Computed values

ZrSi (space group Cmcm, No. 63) (stoichiometric compound) was studied in PBEsol + transition-state theory with r2SCAN vibrations (remark: the same calculation in r2SCAN missed its lab check on diffusion in compounds; a lower path may exist), where its local Arrhenius slope at 300 °C, as an activation energy, of the net-transport (not tracer) diffusivity of Zr in the a direction equals 5.81 eV, its lg D of Zr parallel to a at 100 °C, mass-transport diffusivity rather than tracer diffusivity, D in cm² s⁻¹ equals -78.7, its lg D of Zr parallel to a at 300 °C, mass-transport diffusivity rather than tracer diffusivity, D in cm² s⁻¹ equals -51.3 and its lg D of Zr parallel to a at 400 °C, mass-transport diffusivity rather than tracer diffusivity, D in cm² s⁻¹ equals -43.7.